When unstrained NaNbO3 (Pbcm) is measured, the band gap is 3.4 eV (photoconductivity). When NaNbO3 (R3m) (-1.5% biaxial strain in the (0001) plane) is calculated with GW (G0W0 from PBE), the computed band gap is 3.83 eV.

We ran DFT-HSE06 on TiSnS4 (P3m1) (on the lattice of ZrSnS4) and found that its computed band gap is 1.25 eV.